First-principles data

When tetragonal Pt7CoMn8 in No. 139 is calculated with r2SCAN, the ΔHf is -0.65 eV/atom.
When La2PtC in Cmcm is calculated with r2SCAN, the total magnetic moment per atom is 0.00 μ_B/atom.
When the (105) orthorhombic Sn2LiTe3 surface in No. 71 is calculated with r2SCAN+rVV10, the γ_surf is 0.37 J m⁻².
We ran r2SCAN+rVV10 on Na2Mg4GaAlTe8 in P1 and found that its ΔHf is -0.86 eV/atom.
We ran r2SCAN on interstitial H in K11Zr26N39 in P-1 and found that its binding energy (BE) of one additional H atom is 1.76 eV, its volume change on inserting one H atom is -1.4 Å³ and its ΔM_tot of the cell on adding one H atom is -1.5 μB.
When KTaB2O6 in Pmn21 is calculated with r2SCAN, the volumetric mass density is 4.16 g/cm3, the formation energy ΔEcp relative to the most competing phases is 13 meV/atom and the cohesive energy of the solid is 6.59 eV/atom.
When tetragonal Zn3La4Li in No. 139 is calculated with r2SCAN, the volumetric mass density is 5.83 g/cm3, the formation energy ΔEcp relative to the most competing phases is 13 meV/atom, the cohesive energy of the solid is 2.96 eV/atom and the total density of states (TDOS) at EF is 0.90 per eV per atom.
When triclinic MoMgO4 in No. 2 is calculated with r2SCAN+rVV10, the bulk modulus K is 71 GPa.
We ran r2SCAN on ScWB3 in Cmcm and found that its ΔHf is -0.73 eV/atom.
When KInO2 in P63/mmc is calculated with r2SCAN, the modulus of elasticity in shear is 53 GPa and the Young's modulus E is 134 GPa.
When cubic Zr3N4 in No. 220 is calculated with a learned potential, on a structure that the potential relaxed and DFT didn't, the MLIP-relaxed volume (no DFT relaxation) is 10.84 Å³ per atom, the energy of formation ΔEf from a machine-learned interatomic potential at the geometry optimized with that potential rather than DFT is -1.676 eV/atom and the MLP-predicted formation energy with respect to competing phases for a structure relaxed by the MLP only, without DFT is 17 meV/atom.
We ran r2SCAN, against HSE06's band edges on interstitial H in Sc3O4F in Pnma and found that its donor depth below Ec is 2.44 eV, its deepest defect level measured from the nearest band edge is 2.44 eV, its acceptor ionization energy ΔEA from the valence band edge is 4.06 eV and its E_f(H_i⁺) at the VBM referenced to H2(g) is -2.56 eV.
When triclinic Ca3N4 in No. 2 is calculated with r2SCAN, the total magnetic moment per atom is 0.00 μ_B/atom.
When Mg2MnGeO6 in R3 is calculated with r2SCAN+U, the mean atomic volume is 9.4 Å³ per atom.
When the (10-10) hexagonal Mo2Zr3Si3C surface in No. 193 is calculated with r2SCAN, the workfunction is 4.77 eV.
We ran r2SCAN on orthorhombic Ta2CuSe4 in No. 31 and found that its modulus of elasticity in shear is 42 GPa and its Young's modulus E is 108 GPa.